## KNi$_{2}$In$_{9}$ [P6/mmm, no. 191], neutral In vacancy (next to 8 In and 2 Ni), 24-atom cell
PBEsol results
mean radial shift ⟨Δr⟩ of the defect's first neighbours (negative if inward): -0.061 Å
largest displacement of a host atom: 0.219 Å

## A15 Nb3Sn [Pm-3n], neutral Sn-on-Nb antisite, 32-atom cell
PBEsol results
mean radial shift ⟨Δr⟩ of the defect's first neighbours (negative if inward): 0.051 Å
largest displacement of a host atom: 0.106 Å